First-principles data

When Sr2PuHfO6 [C2/m] is calculated with r2SCAN, the E<sub>form</sub> is -3.47 eV per atom.

When tetragonal Cs<sub>4</sub>H<sub>2</sub>S [I-42d] is calculated with r2SCAN+rVV10, the E<sub>form</sub> is -0.69 eV per atom.

We ran r2SCAN on tetragonal Zr<sub>4</sub>Sc<sub>5</sub> [I4/mmm] and found that its E<sub>form</sub> is 0.07 eV per atom.

When monoclinic Ag<sub>3</sub>Co<sub>2</sub>La<sub>8</sub> [C2/m] is calculated with r2SCAN, the E<sub>form</sub> is -0.06 eV per atom.